Computed values

AlGa2InO6 (space group R3, no. 146), +1% strain applied along the [0001] axis by MACE-MPA-0 (machine-learned potential) -> V/N 10 Å^3/atom
YScAl2O6 (space group P-3m1), -1.2% biaxial strain in the (10-10) plane by r2SCAN meta-GGA -> lattice constant c 11.34 Å, crystal density 4.316 g/cm^3, mean distance to the closest neighbouring atom 1.906 Å, min. Y–1NN distance 2.213 Å, largest Y–ligand distance in the first coordination shell 2.221 Å, ε⊥ (normal to the (10-10) plane) 1.195 %